Computed values

With PBEsol ΔSCF on r2SCAN geometries, we obtain for Vac_O-Vac_O in rock-salt MgO (charge 0, atom: Mg with 4 O at 2.10 to 2.12 Å, 2.1 Å from the defect) (remark: such values missed their lab check, which had only other elements; the frozen core may make Mg's shifts 10 to 20% too large) a core-level Mg 2p binding-energy shift (relative to the perfect crystal) of -0.59 eV.